Simulation summary

r²SCAN run on Sc4TiZn5 (space group P4/mmm) finished: Fermi-level density of states = 0.67 per eV per atom
r²SCAN run on LiBO2 (space group I-42d) finished: Bader volume averaged over Li sites = 2.8 Å^3, Bader volume averaged over B sites = 1.2 Å^3, Bader volume averaged over O sites = 12.2 Å^3